First-principles data

Crystal; Symmetry; Case; Functional; Remark; Ratio of the ideal strength to the triaxial modulus 3B
ZnO (zinc oxide); P63mc; wurtzite-type, under isotropic tension; r2SCAN; not checked against measurements; 0.051